Computed values

ScHf7TiN11 [Cm] by PBEsol -> shear modulus 124 GPa, Young's modulus 318 GPa
Ir1 Pt2 Rb1 Se6 [P-31m, no. 162] by r2SCAN+rVV10 -> shear modulus 17 GPa, Young's modulus 43 GPa
Ca2 Ni7 Rh3 [P6/mmm, no. 191] by r²SCAN -> shear modulus 70 GPa, Young's modulus 181 GPa
As24 Ga16 Sn3 Zn5 [P2, no. 3] by r²SCAN -> shear modulus 37 GPa, Young's modulus 94 GPa
K3IrSn12 [Fm-3] by r2SCAN+rVV10 -> shear modulus 2 GPa, Young's modulus 6 GPa
Al5 Ti2 W11 [P2/m, no. 10] by r²SCAN -> shear modulus 77 GPa, Young's modulus 204 GPa
C15 Ca6 Nb10 [Im-3m, no. 229] by r²SCAN -> shear modulus 143 GPa, Young's modulus 346 GPa
Sm2FeRh5B2 [P4/mbm] by r²SCAN -> shear modulus 69 GPa, Young's modulus 184 GPa